{"compound": "Sc2IrPt", "space_group": "P4/mmm", "method": "DFT (LDA)", "⟨vF⟩ [10⁵ m/s]": 5.716}
{"compound": "TaNbWRu", "space_group": "F-43m", "method": "DFT-r2SCAN", "⟨vF⟩ [10⁵ m/s]": 3.953}
{"compound": "AgHfZr2", "space_group": "P4/mmm", "method": "WC+SOC", "remark": "doubtful", "⟨vF⟩ [10⁵ m/s]": 2.471}
{"compound": "Cu3Au-type Pt3V", "method": "DFT-r2SCAN", "remark": "doubtful", "⟨vF⟩ [10⁵ m/s]": 2.953}
{"compound": "BaIr", "space_group": "R-3m", "method": "DFT-PBEsol", "⟨vF⟩ [10⁵ m/s]": 2.782, "spin polarization near the Fermi level [%]": 4.47, "largest local spin magnetic moment μ_spin [μ_B]": 0.101}
{"compound": "Pd2InAl", "space_group": "P4/mmm", "method": "DFT-PBEsol", "remark": "doubtful", "⟨vF⟩ [10⁵ m/s]": 8.044}
{"compound": "CaRuY2", "space_group": "P4/mmm", "method": "DFT (LDA)", "remark": "doubtful", "⟨vF⟩ [10⁵ m/s]": 2.573}
{"compound": "CrIr", "space_group": "P4/mmm", "method": "DFT-r2SCAN", "⟨vF⟩ [10⁵ m/s]": 4.611}
{"compound": "BiInMgSn", "space_group": "P4mm", "method": "DFT-HSE06", "remark": "doubtful", "⟨vF⟩ [10⁵ m/s]": 9.754}
{"compound": "PoZr", "space_group": "P63/mmc", "method": "r2SCAN+SOC", "remark": "doubtful", "⟨vF⟩ [10⁵ m/s]": 3.496}
{"compound": "L12 Pd3V", "method": "DFT-r2SCAN", "⟨vF⟩ [10⁵ m/s]": 2.628, "largest local spin magnetic moment μ_spin [μ_B]": 1.648}
{"compound": "SrCaNiZn", "space_group": "R3m", "method": "r2SCAN+rVV10", "remark": "doubtful", "⟨vF⟩ [10⁵ m/s]": 4.280}
{"compound": "Sc2RuSn", "space_group": "P4/mmm", "method": "DFT-PBEsol", "⟨vF⟩ [10⁵ m/s]": 4.792, "single-crystal elastic constant C11 [GPa]": 195.0, "single-crystal elastic constant C12 [GPa]": 44.89, "single-crystal elastic constant C13 [GPa]": 95.05, "single-crystal elastic constant C33 [GPa]": 69.02, "single-crystal elastic constant C44 [GPa]": 48.32}
{"compound": "AlAuSr2", "space_group": "R3m", "method": "DFT-r2SCAN", "remark": "doubtful", "⟨vF⟩ [10⁵ m/s]": 3.666}
{"compound": "CoNb2Rh", "space_group": "P4/mmm", "method": "DFT-r2SCAN", "remark": "doubtful", "⟨vF⟩ [10⁵ m/s]": 4.038}
{"compound": "Sc2ZnZr", "space_group": "P4/mmm", "method": "DFT-PBEsol", "remark": "doubtful", "⟨vF⟩ [10⁵ m/s]": 2.346}